Simulation summary

We ran r2SCAN+rVV10 on SbSiZr (#129) and found that its ρ is 6.61 g/cm^3, its E_compound − E_competing phases is 10 meV per atom, its cohesive energy per atom is 5.19 eV atom⁻¹ and its density of states at the Fermi level is 0.33 per eV per atom. When InSn4 (#65) is calculated with DFT-r2SCAN, the ρ is 7.17 g/cm^3, the E_compound − E_competing phases is 103 meV per atom, the cohesive energy per atom is 2.99 eV atom⁻¹ and the density of states at the Fermi level is 0.46 per eV per atom. When BeF4GaIn (#62) is calculated with DFT-r2SCAN, the ρ is 3.88 g/cm^3, the E_compound − E_competing phases is 117 meV per atom and the cohesive energy per atom is 4.28 eV atom⁻¹. When BaNa4Te2 (#160) is calculated with r2SCAN+rVV10, the ρ is 3.12 g/cm^3, the E_compound − E_competing phases is 65 meV per atom, the cohesive energy per atom is 2.69 eV atom⁻¹ and the density of states at the Fermi level is 0.15 per eV per atom. We ran DFT-r2SCAN on K4OBr2 (C2/m) and found that its ρ is 2.68 g/cm^3 and its E_compound − E_competing phases is 30 meV per atom. We ran DFT-PBEsol on OsBe2 (Fd-3m) and found that its ρ is 12.16 g/cm^3 and its density of states at the Fermi level is 0.48 per eV per atom. When ClCuHgS (#10) is calculated with r2SCAN+D4, the ρ is 6.26 g/cm^3. Experiment gives ClCuHgS (orthorhombic) a density of 6.16 g/cm³ (295 K, calculated from X-ray cell). We ran DFT-r2SCAN on Al2Li3Nb3O12 (#148) and found that its ρ is 4.74 g/cm^3, its E_compound − E_competing phases is 74 meV per atom and its cohesive energy per atom is 6.12 eV atom⁻¹.